Calculated properties

Calculations on SrMgIrO6 in P312 with MACE-MPA-0 (machine-learned potential) yield a formation energy per atom of -1.7 eV atom⁻¹.